| formula | system | method | remark | log10 of the rate constant of the reaction from the adsorbed state in s⁻¹ (250 °C) |
|---|---|---|---|---|
| amorphous SiO2 with 4.1 OH per nm² | reaction CoCp(CO)2 → Co(C5H5)(CO)* + CO (CoCp(CO)2 = dicarbonyl(cyclopentadienyl)cobalt) at a full inhibitor layer of bis(dimethylamino)dimethylsilane (bound by SiMe2(NMe2)2 + H* → SiC4H12N* + C2H7N; 2.1 per nm²), less one molecule per cell,, 1.45 nm² cell, gas at 10 Pa | transition-state theory on optB88-vdW//r2SCAN+rVV10 | not checked against measurements; one patch of a glass that a learned potential made; the reference layer relaxed to a lower form; the slab has a lower form; with estimated vibrations | -6.8 |
| aminated (001) surface of monoclinic HfO2 with bridging NH2 and OH densities of 3.8 and 3.8 nm⁻², respectively | reaction N-H* + Hf(NMe2)4 → N-Hf(NMe2)3* + HNMe2 (Hf(NMe2)4 = tetrakis(dimethylamido)hafnium), 1.06 nm² periodic slab, gas held at 10 Pa | transition-state theory on ωB97M-V//r2SCAN+rVV10 | r2SCAN+rVV10 missed its lab check on sticking probabilities; crowded by its periodic images; the slab has a lower form; with estimated vibrations | 7.0 |
| O-terminated TiN(111) with 1 ML O on the sites of the next N layer and H on 1/3 of the O atoms | reaction O-[C6H11]* + Hf(NMe2)4 → O-Hf(NMe2)3* + [C6H11]NMe2 (Hf(NMe2)4 = tetrakis(dimethylamido)hafnium) at a full inhibitor layer of 3-hexyne (bound by hexyne + H* → C6H11*; 3.1 per nm²), 1.62 nm² periodic slab, gas held at 10 Pa | transition-state theory on optB88-vdW//r2SCAN+rVV10 | not checked against measurements; from a constrained structure, not a true saddle; other bonds change too; with estimated vibrations | -50.4 |
| clean Ru(0001) surface | reaction MoO2(acac)2 → MoO2(acac)* + acac* (MoO2(acac)2 = bis(acetylacetonato)dioxomolybdenum), 1.57 nm² periodic slab, gas held at 10 Pa | transition-state theory on rev-vdW-DF2//r2SCAN+rVV10 | this method missed its lab check on sticking probabilities; a bond of the adsorbed molecule is much longer than in the gas; a higher saddle may lie on the way; an unconfirmed saddle; with estimated vibrations | 8.7 |
| bare W(110) | reaction [C8H18O3P]H* + HfCp(NMe2)3 → [C8H18O3P]Hf(C5H5)(NMe2)2* + HNMe2 (HfCp(NMe2)3 = (cyclopentadienyl)tris(dimethylamido)hafnium) at a full inhibitor layer of octylphosphonic acid (bound by OctPO3H2 → PC8H18O3* + ½ H2; 5.4 per nm²), 1.48 nm² cell, gas at 10 Pa | transition-state theory on rev-vdW-DF2//r2SCAN+rVV10 | not checked against measurements; from a constrained structure, not a true saddle; with estimated vibrations | -88.2 |
| clean Cu(111) surface | reaction [C5H4N]* + Ru(tmm)(CO)3 → [C5H4N]Ru(tmm)(CO)2* + CO (Ru(tmm)(CO)3 = tricarbonyl(trimethylenemethane)ruthenium) at a full inhibitor layer of pyridine (bound by pyridine → C5H4N* + ½ H2; 4.7 per nm²), less one molecule per cell,, 1.48 nm² periodic slab, gas held at 10 Pa | transition-state theory on optB88-vdW//r2SCAN+rVV10 | not checked against measurements; from a constrained structure, not a true saddle; with estimated vibrations | -17.6 |